{"formula": "K2LaYO4", "sg": "P2/m", "xc": "r²SCAN", "shortest distance from La to its first shell of neighbours [Å]": 2.427, "longest distance from La to its first shell of neighbours [Å]": 2.446}